Computed values

trigonal GaAl2P3 (space group P3m1, no. 156), neutral phosphorus vacancy defect (next to 4 Al), supercell of 24 atoms | HSE06+D3(BJ) | calculated energy of the lowest unoccupied state relative to the highest occupied state: 0.000 eV
orthorhombic FeB4O7 (space group Cmcm, no. 63), manganese atom occupying an iron lattice site, 1/4 substitution | HSE06 | calculated energy of the lowest unoccupied state relative to the highest occupied state: 3.916 eV | net spin magnetisation per cell: 17 μ_B | highest spin moment of any atom: 4.596 μ_B
SnGe3O8 (space group C2/m), Fe substituting for Ge (site 2 of 2), 1 in 9 | EV93 | calculated energy of the lowest unoccupied state relative to the highest occupied state: 0.340 eV
tiemannite (HgSe) | HISS+SOC | calculated energy of the lowest unoccupied state relative to the highest occupied state: 0.000 eV
413 MAX phase Ti4AlN3, bromine atom occupying a nitrogen lattice site (site 2 of 2), with 16.7% bromine | HSE06 | calculated energy of the lowest unoccupied state relative to the highest occupied state: 0.000 eV
monoclinic Ga3Al3As5Sb (space group Pm, no. 6), neutral arsenic vacancy defect (site 2 of 5), supercell of 24 atoms | r2SCAN+rVV10 | calculated energy of the lowest unoccupied state relative to the highest occupied state: 0.000 eV
orthorhombic Cd3Se2Te (space group Imm2, no. 44), bismuth atom occupying a selenium lattice site, 1/10 substitution | PBEsol | calculated energy of the lowest unoccupied state relative to the highest occupied state: 0.000 eV
monoclinic NaAuS2O8 (space group P21/c, no. 14) | WC | calculated energy of the lowest unoccupied state relative to the highest occupied state: 1.879 eV
triclinic ordered Si0.5Ge0.1875Sn0.3125 (space group P1, no. 1), neutral germanium vacancy defect (next to 1 Si and 3 Sn), supercell of 32 atoms | LAK | calculated energy of the lowest unoccupied state relative to the highest occupied state: 0.000 eV
cubic TiMnPtAl (space group F-43m, no. 216), scandium atom occupying a titanium lattice site, 1/8 substitution | AM05 (remark: doubtful: the moment doesn't fit the electron count, so bands are partly filled on this k-mesh) | calculated energy of the lowest unoccupied state relative to the highest occupied state: 0.000 eV
stannite Cu2ZnSiTe4 (space group I-42m), Sb substituting for Zn, 1 in 4 | HSE06 | calculated energy of the lowest unoccupied state relative to the highest occupied state: 0.000 eV
rhombohedral NaAgC2N2 (space group R-3m, no. 166), cadmium atom occupying a silver lattice site, 1/4 substitution | PBE0-1/3 | calculated energy of the lowest unoccupied state relative to the highest occupied state: 0.000 eV
orthorhombic ordered GeSe0.25Te0.75 (space group Pmc21, no. 26), antimony atom occupying a germanium lattice site (next to 1 Se), with 12.5% antimony | HSE06 | calculated energy of the lowest unoccupied state relative to the highest occupied state: 0.000 eV
Cd3Hg3S2Te4 (space group Pm), Cl substituting for Te (site 2 of 4), 1 in 8 | vdW-DF3-opt2 | calculated energy of the lowest unoccupied state relative to the highest occupied state: 0.000 eV
monoclinic MnZn2O3 (space group Cc, no. 9) | PBEsol (remark: doubtful: it relaxed to a cell whose proportions differ from the given one's by over 8%) | calculated energy of the lowest unoccupied state relative to the highest occupied state: 0.055 eV
MgBi2O6 (space group P42/mnm), As substituting for Bi, 1 in 8 | PBEsol | calculated energy of the lowest unoccupied state relative to the highest occupied state: 0.000 eV
In4Ga3As3Sb4 (space group P1), Se substituting for As (next to 4 In), 1 in 6 | HSE06 | calculated energy of the lowest unoccupied state relative to the highest occupied state: 0.000 eV
RbK3Cd2Sn2 (space group Pm), neutral Cu interstitial, 32-atom cell | HSE06 | calculated energy of the lowest unoccupied state relative to the highest occupied state: 0.000 eV
trigonal SrBi2O6 (space group P-31m, no. 162) | rMS-RPBEl | calculated energy of the lowest unoccupied state relative to the highest occupied state: 1.821 eV
rhombohedral AgNi2AsO6 (space group R3, no. 146), neutral arsenic vacancy defect, supercell of 40 atoms | r2SCAN+rVV10 | calculated energy of the lowest unoccupied state relative to the highest occupied state: 0.174 eV
Mn2CoAl (space group F-43m) | BEEF-vdW (remark: doubtful: the moment doesn't fit the electron count, so bands are partly filled on this k-mesh) | calculated energy of the lowest unoccupied state relative to the highest occupied state: 0.000 eV
triclinic BiTaO4, molybdenum atom occupying a bismuth lattice site (site 2 of 2), 1/4 substitution | HISS | calculated energy of the lowest unoccupied state relative to the highest occupied state: 3.003 eV | net spin magnetisation per cell: 3 μ_B
rhombohedral KZn4P3 (space group R-3m, no. 166), selenium atom occupying a phosphorus lattice site (6-fold site), 1/12 substitution | LDA | calculated energy of the lowest unoccupied state relative to the highest occupied state: 0.000 eV
trigonal In2AlAsSb2 (space group P3m1, no. 156), silicon atom occupying an aluminum lattice site (next to 4 Sb), with 25% silicon | HSE06 (remark: doubtful: the moment doesn't fit the electron count, so bands are partly filled on this k-mesh) | calculated energy of the lowest unoccupied state relative to the highest occupied state: 0.000 eV | net spin magnetisation per cell: 0.778 μ_B | highest spin moment of any atom: 0.157 μ_B